Crystal, Space group, Theory, Result
La6RhIrIn2, R-3, r2SCAN, PDOS(EF) of lanthanum 5d orbitals per eV per atom of La 0.87; PDOS(EF) of lanthanum 4f orbitals per eV per atom of La 0.11; PDOS(EF) of rhodium 4d orbitals per eV per atom of Rh 0.13; PDOS(EF) of iridium 5d orbitals per eV per atom of Ir 0.10; PDOS(EF) of indium 5s orbitals per eV per atom of In 0.018; PDOS(EF) of indium 5p orbitals per eV per atom of In 0.61
Zr6WIr5, Immm, r2SCAN, PDOS(EF) of zirconium 4d orbitals per eV per atom of Zr 0.66; PDOS(EF) of tungsten 5d orbitals per eV per atom of W 0.40; PDOS(EF) of iridium 5d orbitals per eV per atom of Ir 0.90
Sc11Pd4In9, Cmmm, r2SCAN, PDOS(EF) of scandium 3d orbitals per eV per atom of Sc 0.63; PDOS(EF) of palladium 4d orbitals per eV per atom of Pd 0.098; PDOS(EF) of indium 5s orbitals per eV per atom of In 0.026; PDOS(EF) of indium 5p orbitals per eV per atom of In 0.21
Sc3Mn2Si3, Cmcm, r2SCAN, PDOS(EF) of scandium 3d orbitals per eV per atom of Sc 0.74; PDOS(EF) of manganese 3d orbitals per eV per atom of Mn 0.78; PDOS(EF) of silicon 3p orbitals per eV per atom of Si 0.20
YPt2Au, I4/mmm, r2SCAN, PDOS(EF) of yttrium 4d orbitals per eV per atom of Y 0.33; PDOS(EF) of platinum 5d orbitals per eV per atom of Pt 0.22; PDOS(EF) of gold 5d orbitals per eV per atom of Au 0.043
Pd6Cu2Au, Fmmm, r2SCAN, PDOS(EF) of palladium 4d orbitals per eV per atom of Pd 1.09; PDOS(EF) of copper 3d orbitals per eV per atom of Cu 0.27; PDOS(EF) of gold 5d orbitals per eV per atom of Au 0.43
MoCoIr2, Ama2, r2SCAN, PDOS(EF) of molybdenum 4d orbitals per eV per atom of Mo 0.63; PDOS(EF) of cobalt 3d orbitals per eV per atom of Co 0.52; PDOS(EF) of iridium 5d orbitals per eV per atom of Ir 0.36
Y2Ni3Ge, P6_3/mmc, r2SCAN, PDOS(EF) of yttrium 4d orbitals per eV per atom of Y 0.45; PDOS(EF) of nickel 3d orbitals per eV per atom of Ni 0.49; PDOS(EF) of germanium 4s orbitals per eV per atom of Ge 0.021; PDOS(EF) of germanium 4p orbitals per eV per atom of Ge 0.35
AgPSe3, P2_1/c, r2SCAN+rVV10, PDOS(EF) of silver 4d orbitals per eV per atom of Ag 0.12; PDOS(EF) of phosphorus 3p orbitals per eV per atom of P 0.017; PDOS(EF) of selenium 4p orbitals per eV per atom of Se 0.26